Calculated properties

MACE-MPA-0 (machine-learned potential) run on orthorhombic ordered Mg0.25Zn0.5Hg0.25Se in Pmm2, orthorhombic, -1% isotropic strain within the (001) plane finished: strain energy per atom = 0.824 meV per atom, average in-plane normal stress (+ tensile, − compressive) = -0.508 GPa
RPBE run on ordered W0.5Mo0.5S2, 2D slab, biaxially strained in plane by -1.5% finished: conduction band minimum below the vacuum level = 3.75 eV
PET-MAD-S 1.6 (machine-learned potential) run on hexagonal Y3GeF5 in P-62m, hexagonal finished: elastic tensor component C44 = 11.45 GPa
PET-OMat-S (machine-learned potential) run on Hf3MoN2 in Cc finished: lowest Γ-point phonon frequency excluding acoustic modes (imaginary reported as negative) = 97.09 cm^-1
TPSS run on orthorhombic Pt2GaSb in Pmn2_1, orthorhombic, +2.4% isotropic strain within the (001) plane finished: calculated band gap = 0.00 eV
DFT (LDA) run on SiGe7 in Amm2, +2% uniaxial strain along [010] (remark: without LO-TO splitting) finished: highest optical phonon frequency at Γ = 378 cm^-1
hybrid DFT (HSE06) run on tetragonal AlTaO4 in P-4m2, tetragonal finished: calculated direct band gap = 4.675 eV
PBE+SOC run on monoclinic ordered InSb0.2As0.8 in Cm, monoclinic (remark: doubtful: it includes the strain energy of another functional's geometry) finished: enthalpy of formation = -0.23 eV/atom
WC run on tetragonal rutile SnO2 finished: calculated direct band gap = 0.540 eV; vs measured: band gap 3.6 eV (n-type)
LAK run on orthorhombic CaS3 in Pmm2, orthorhombic, at a pressure of 0.5 GPa (remark: doubtful) finished: near-Fermi-level density of states (DOS, window half-width ≈ 0.2 eV) = 0.149 states/eV per atom
DFT (PBE) run on orthorhombic Mg3PAs in Cmme, orthorhombic, -1% isotropic strain within the (100) plane finished: d_max from As to its first coordination shell = 2.689 Å, lattice strain perpendicular to the (100) planes = 0.577 %
DFT (PBEsol) run on CrTaC2 in R-3m, spins ferromagnetic finished: V/N = 9.8 Å³ per atom